DFT results

1. portlandite calcium dihydroxide: HSE06+D3 calculated lowest direct bandgap 6.18 eV, density 2.36 g/cm3, energy relative to the most stable decomposition products -43 meV atom⁻¹; vs measured: density = 2.24 g/cm³ (portlandite)
2. orthorhombic cesium bismuth double molybdate (CsBiMo2O8) (Pccm): r2SCAN meta-GGA minimum interband spacing to the next-higher band over near-edge electron states 0.00 eV, minimum splitting between the top two valence bands near the VBM 0.49 eV, energy separation between the CBM and the opposite-spin conduction band edge 0.00 eV, splitting between the spin-up and spin-down valence band maxima 0.00 eV
3. double perovskite La2MgZrO6: DFT (PBEsol) static dielectric constant ε0 33.2
4. trigonal LiCdGaF6 (P-31c): r2SCAN, at 0 K, by one route spontaneous polarization 0.0 μC/cm²
5. cubic Tl3PbSe4 (Pm-3m): r2SCAN meta-GGA enthalpy of formation -0.41 eV per atom
6. tetragonal lithium boronitride (Li3BN2) (P42/mnm): r2SCAN+rVV10 (remark: without LO-TO splitting) highest optical phonon frequency at Γ 1725 cm^-1
7. triclinic K2PbH2S3 (P1): DD-RSH-CAM with spin-orbit coupling calculated DD-RSH-CAM minimum direct gap minus fundamental gap 0.07 eV
8. wurtzite MgTe (P63mc): r2SCAN+rVV10 dh 0.1 pC/N, lowest principal piezoelectric d coefficient (E ∥ polar axis) -3.6 pC/N, largest shear piezoelectric strain constant 10.7 pC/N, largest squared coupling factor of the thickness-shear mode 2.7 %
9. Rb2CuVS4 (Fddd): r2SCAN+rVV10 calculated Kane energy parameter of the lowest vertical band-to-band transition 0.19 eV
10. tetragonal Ti2O3F (P4/mmm): r2SCAN+rVV10 enthalpy of formation -3.36 eV per atom
11. hexagonal dithallium oxide (Tl2O) (P63/mmc): HSE06+D3 calculated lowest direct bandgap 0.94 eV, density 10.77 g/cm3, energy relative to the most stable decomposition products 43 meV atom⁻¹; vs measured: Tl2O (rhombohedral, R-3m): density = 10.36 g/cm³
12. cubic Li2MgAl (F-43m), compare: mixture: BEEF-vdW against the same mixture formation energy from competing phases (BEEF-vdW) 27 meV atom⁻¹
13. hexagonal K3BaVS5 (P63mc): r2SCAN+rVV10 density 2.58 g/cm3, energy relative to the most stable decomposition products 250 meV atom⁻¹, atomization energy per atom 3.88 eV per atom
14. orthorhombic KNbMoO6 (Pmn21): r2SCAN meta-GGA volume 14.3 Å³/atom
15. hexagonal Mg2PdGa (P63/mmc): DFT (PBEsol) enthalpy of formation -0.50 eV per atom
16. trigonal NaLiSi2C4 (P3m1): G₀W₀@r2SCAN, before the exciton calculated fundamental gap from G0W0 without electron–hole interaction 2.77 eV
17. monoclinic KSbAs (C2/m): r2SCAN+rVV10 volume 32.4 Å³/atom
18. monoclinic NaNbMoO6 (Pc): r2SCAN meta-GGA density 4.45 g/cm3, atomization energy per atom 5.78 eV per atom
19. orthorhombic cadmium silicon diphosphide (CdSiP2) (Pna21): r2SCAN meta-GGA density 3.94 g/cm3, energy relative to the most stable decomposition products -111 meV atom⁻¹, atomization energy per atom 3.41 eV per atom; vs measured: CdSiP2 (chalcopyrite, I-42d): density = 4 g/cm³
20. Nb2Ni11Ga7 (P-3m1): r2SCAN meta-GGA magnetization M 0.00 μ_B/atom
21. hexagonal manganese monoselenide (MnSe) (P63/mmc): r2SCAN+rVV10 maximum eigenvalue of the hole effective-mass tensor 0.64 m_e, splitting between the top two valence bands at the VBM 0.00 eV, minimum interband spacing to the next-higher band over near-edge electron states 0.14 eV, minimum splitting between the top two valence bands near the VBM 0.00 eV
22. Tl2Se2S (Cmc21): r2SCAN+rVV10 enthalpy of formation -0.24 eV per atom
23. Tl4(BO3)Cl (Amm2): r2SCAN meta-GGA enthalpy of formation -1.32 eV per atom
24. InMo6S8 Chevrel phase: r2SCAN+rVV10 magnetization M 0.00 μ_B/atom
25. hexagonal KHgP (P63/mmc): a learned potential, at 300 K with vibrations, on a structure that the potential relaxed and DFT didn't volume at 300 K from a machine-learned potential including vibrational effects 27.30 Å³/atom
26. monoclinic SrSnGeO5 (C2/c): HSE06 hybrid DFT volume 13.6 Å³/atom
27. triclinic silver pyrotungstate (Ag2W2O7) (P-1): r2SCAN with independent particles and HSE06's gap, at long wavelengths long-wavelength birefringence in the independent-particle approximation 0.106, n(0) (IPA) 2.19
28. tetragonal BaSrSn (P4/nmm): r2SCAN+rVV10 maximum eigenvalue of the hole effective-mass tensor 1.28 m_e, splitting between the top two valence bands at the VBM 0.00 eV, minimum interband spacing to the next-higher band over near-edge electron states 0.27 eV, minimum splitting between the top two valence bands near the VBM 0.00 eV, max(⟨me*⟩, ⟨mh*⟩) 0.44 m_e, contrast between the preferred directions of electrons and holes 2.6
29. orthorhombic InHfTaN4 (Ima2): r2SCAN meta-GGA static dielectric constant ε0 45.8
30. cubic Li6AuZn (Fm-3m): a learned potential, Reuss's bound at 300 K, on a structure that the potential relaxed and DFT didn't KR (300 K, MLIP) 24.9 GPa
31. La2ThO5 (R-3m): r2SCAN meta-GGA density 7.76 g/cm3, energy relative to the most stable decomposition products 4 meV atom⁻¹, atomization energy per atom 7.37 eV per atom
32. cubic antiperovskite Li3HS: r2SCAN+rVV10 density 1.66 g/cm3, energy relative to the most stable decomposition products 51 meV atom⁻¹, atomization energy per atom 3.10 eV per atom